First-principles data

HfO2 (amorphous, 6.7 surface F per nm²), surface Hf atom (bonded to 6 O, and to F of the adsorbate; 3.7 Å below the adsorbate-free surface's top heavy atom) beside intact adsorbed SiF4, coverage 0.84 per nm²
functional: PBEsol ΔSCF on r²SCAN+rVV10 geometries
remark: its lab check passed, but had no case like this; one small patch, and a learned potential made the glass; the surface is metastable, as it has a lower form; its calibration, in a metal, may not carry over; a bond of the surface opens; less sure for a transition metal in a compound
Hf 4f7/2 binding energy (referenced to the vacuum level of the adsorbate-free surface, calibrated to one measured line): 21.93 eV